Calculated properties

| crystal | case | theory | remark | result |
|---|---|---|---|---|
| amorphous SiO₂ with 4.1 OH/nm² | reaction O-H* + MoCl5 → O-MoCl4* + HCl at a full inhibitor layer of trimethoxy(propyl)silane (bound by Si(nPr)(OMe)3 + H* → SiC5H13O2* + CH4O; 2.8 per nm²), less one molecule per cell,, A = 1.45 nm² per cell | r²SCAN+rVV10 | not checked against measurements; one patch of a glass that a learned potential made; the slab has a lower form | apparent activation energy relative to the separated reactants -0.13 eV; transition-state energy relative to the adsorbed state 1.03 eV; ETS(inhibited) − ETS(uninhibited), each at its best site 0.28 eV; adsorbed-product state energy with respect to the isolated reactants -0.34 eV; reaction energy from the separated reactants to the separated products -0.02 eV |
| amorphous HfO₂ with 6.7 OH/nm² | reaction [C4H9S]* + Hf(NEtMe)4 → NEtMe* + [C4H9S]Hf(NEtMe)3 (Hf(NEtMe)4 = tetrakis(ethylmethylamido)hafnium) at a full inhibitor layer of butanethiol (bound by BuSH + OH* → C4H9S* + H2O; 3.3 per nm²), A = 1.19 nm² per cell | optB88-vdW//r²SCAN+rVV10 | not checked against measurements; from a constrained structure, not a true saddle; one patch of a glass that a learned potential made | apparent activation energy relative to the separated reactants -0.08 eV; transition-state energy relative to the adsorbed state 1.10 eV |
| a-SiBCN (8 at.% H, Si₂₈B₂₄N₅₄C₈H₁₀ supercell) | reaction Si-C + H2O → Si-OH + H-C of one molecule with one Si-C bond, single typical site, bond length 2.01 Å, target Si coordination: 2 N and 2 C, leaving C coordination: 4 Si, angles to the bond at C: 91°, 115°, 117° | r²SCAN on r²SCAN+rVV10 geometries | barely checked against measurements; the glass is a bond-switching model; this glass's gap and easiest reactions may be those of defects; probably about 0.2 eV too low, to judge by coupled cluster on molecules | relative TS energy ΔETS (w.r.t. the gas-phase reactant and guest-free glass) 4.13 eV; energy barrier relative to the most stable pre-reaction complex at the bond 0.09 eV |
| bare W(110) surface | reaction Hf(MeCp)2Me(OMe) → C14H19HfO* + H* (by C-H scission; Hf(MeCp)2Me(OMe) = methoxo(methyl)bis(methylcyclopentadienyl)hafnium) at a full inhibitor layer of butanal (bound by butanal → C4H7O* + ½ H2; 4.0 per nm²), less one molecule per cell,, A = 1.48 nm² per cell | optB88-vdW//r²SCAN+rVV10 | not checked against measurements | apparent activation energy relative to the separated reactants 0.09 eV; transition-state energy relative to the adsorbed state 1.40 eV; ETS(inhibited) − ETS(uninhibited), each at its best site 2.32 eV; adsorbed-product state energy with respect to the isolated reactants -0.51 eV |
| bare Ru(0001) surface | reaction Hf(NO3)4 → HfN4O12* (with its ring open) at a full inhibitor layer of bis(dimethylamino)dimethylsilane (bound by SiMe2(NMe2)2 → SiC6H17N2* + ½ H2; 1.9 per nm²), A = 1.57 nm² per cell | rev-vdW-DF2//r²SCAN+rVV10 | not checked against measurements; the inhibitors move aside, over an unknown barrier | apparent activation energy relative to the separated reactants -2.04 eV; transition-state energy relative to the adsorbed state 0.21 eV; adsorbed-product state energy with respect to the isolated reactants -3.21 eV |
| amorphous Al₂O₃ with an OH coverage of 7.2 nm⁻² | etch step *Al + *OH + HF(g) + HF(g) → *Al-F + HF(g) + H2O(g) (HF turning OH into H2O, with a second HF as the proton's relay), surface area of 1.11 nm² per cell | ωB97M-V//r²SCAN+rVV10 | not checked against measurements; one patch of a glass that a learned potential made; the surface is metastable, as it has a lower form | ETS relative to the separated reactants -1.08 eV; transition-state energy relative to the adsorbed products 0.56 eV; overall activation energy with desorption included, taken as the largest climb from any state to a later one 1.02 eV |
| TiN(111), with a full layer of NH in the places of the next N | reaction N-H* + RuO4 → N-RuO3(OH)*, 0.93 nm² cell | r²SCAN+rVV10 | this method missed its lab check on barriers; a structure isn't fully relaxed | apparent activation energy relative to the separated reactants -2.11 eV |
| bare Mo(110) surface | reaction Mo(CO)6 → Mo(CO)5* + CO* at a full inhibitor layer of trimethylamine (bound by NMe3 → C3H8N* + ½ H2; 3.3 per nm²), A = 1.54 nm² per cell | rev-vdW-DF2//r²SCAN+rVV10 | not checked against measurements; the top may be a constrained point on the way into the layer | apparent activation energy relative to the separated reactants -0.05 eV; ETS(inhibited) − ETS(uninhibited), each at its best site 4.58 eV |
| borophosphosilicate glass with three B and two P to 14 Si (modelled as Si28B6P4O75) | reaction P-O + H2O → P-OH + H-O of one molecule with one P-O bond, mean over 3 typical bonds | r²SCAN on r²SCAN+rVV10 geometries | barely checked against measurements; the glass is a bond-switching model; probably about 0.2 eV too low, to judge by coupled cluster on molecules; the H passes by way of another atom; at some sites a higher saddle may lie on the way | relative TS energy ΔETS (w.r.t. the gas-phase reactant and guest-free glass) 1.37 eV |
| a-Si₃N₄ with 4.3 NH₂/nm² and 4.3 NH/nm² | reaction N-H* + Ru(EtCp)2 → N-Ru(EtCp)* + EtCpH (Ru(EtCp)2 = bis(ethylcyclopentadienyl)ruthenium) at a full inhibitor layer of CF3COOH (bound by CF3COOH + NH2* → C2O2F3* + NH3; 3.4 per nm²), less one molecule per cell,, A = 1.16 nm² per cell | optB88-vdW//r²SCAN+rVV10 | not checked against measurements; its edge-sharing tetrahedra may be unusually reactive; one patch of a glass that a learned potential made; the slab has a lower form | apparent activation energy relative to the separated reactants 1.78 eV; transition-state energy relative to the adsorbed state 2.91 eV; ETS(inhibited) − ETS(uninhibited), each at its best site 0.49 eV; adsorbed-product state energy with respect to the isolated reactants 1.11 eV; reaction energy from the separated reactants to the separated products 2.13 eV |
| hydroxylated monoclinic ZrO2(-111), with 4.5 bridging OH per nm² | reaction [C2H3O2]* + MoCl5 → Cl* + [C2H3O2]MoCl4* at a full inhibitor layer of acetic acid (bound by AcOH + OH* → C2H3O2* + H2O; 4.5 per nm²), less one molecule per cell,, 1.33 nm² cell | r²SCAN+rVV10 | not checked against measurements; from a constrained structure, not a true saddle; the true top may be higher | apparent activation energy relative to the separated reactants -1.00 eV |
| Si₂N₂O glass | reaction Si-N + H2 → Si-H + H-N of one molecule with one Si-N bond, attack at Si bearing 1 O and 3 N, one 1.69 Å bond chosen as representative, leaving N attached to 3 Si with its other bonds 90° and 156° from it | PBE0-D3(BJ) on r²SCAN+rVV10 geometries | barely checked against measurements; a learned potential made the glass; probably about 0.2 eV too low, to judge by coupled cluster on molecules; the attacked bond doesn't fully break | relative TS energy ΔETS (w.r.t. the gas-phase reactant and guest-free glass) 2.74 eV; energy barrier relative to the most stable pre-reaction complex at the bond 2.51 eV |
| bare Pt(111) surface | reaction Hf(NMe2)4 → Hf(NMe2)3* + NMe2* (Hf(NMe2)4 = tetrakis(dimethylamido)hafnium) at a full inhibitor layer of butanethiol (bound by BuSH → C4H9S* + ½ H2; 5.4 per nm²), less one molecule per cell,, A = 1.67 nm² per cell | r²SCAN+rVV10 | not checked against measurements; a surface atom is drawn up, over an unknown barrier; an unconfirmed saddle; the inhibitors move aside, over an unknown barrier | apparent activation energy relative to the separated reactants 1.81 eV; transition-state energy relative to the adsorbed state 2.56 eV; ETS(inhibited) − ETS(uninhibited), each at its best site 5.19 eV |
| amorphous Ta₂O₅ with 4.7 OH/nm² | reaction O-H* + MoO2Cl2 → O-MoOCl2(OH)*, A = 1.27 nm² per cell | ωB97M-V//r²SCAN+rVV10 | r2SCAN+rVV10 missed its lab check on barriers; a lower path may exist; a proton moves first, over the path's highest saddle; one patch of a glass that a learned potential made; other bonds change too; the slab has a lower form | transition-state energy (relative to the separated reactants, after a proton's move) -1.36 eV |
| non-crystalline SiC hydrogenated to 42 at.% H (cell formula Si₄₀C₄₄H₆₀) | reaction Si-CH3 + HCl → Si-Cl + CH4 of one molecule with one Si-CH3 bond, at one 1.87 Å bond picked for a low transition state, with the attacked Si bonded to 1 H and 3 C, and the leaving C to 3 H and 1 Si at angles of 107°, 112° and 114° to the bond | rev-vdW-DF2 on r²SCAN+rVV10 geometries | barely checked against measurements; the glass is a bond-switching model; probably about 0.2 eV too low, to judge by coupled cluster on molecules | relative TS energy ΔETS (w.r.t. the gas-phase reactant and guest-free glass) 0.86 eV; energy barrier relative to the most stable pre-reaction complex at the bond 0.86 eV |
| amorphous TiO₂ with 4.1 OH/nm² | reaction O-H* + MoO2Cl2 → O-MoO2Cl* + HCl at a full inhibitor layer of (dimethylamino)trimethylsilane (bound by SiMe3(NMe2) + H* → SiC3H9* + C2H7N; 3.4 per nm²), less one molecule per cell,, A = 1.46 nm² per cell | optB88-vdW//r²SCAN+rVV10 | not checked against measurements; one patch of a glass that a learned potential made | apparent activation energy relative to the separated reactants -0.18 eV; transition-state energy relative to the adsorbed state 0.66 eV; ETS(inhibited) − ETS(uninhibited), each at its best site 0.60 eV; adsorbed-product state energy with respect to the isolated reactants -0.59 eV; reaction energy from the separated reactants to the separated products -0.34 eV |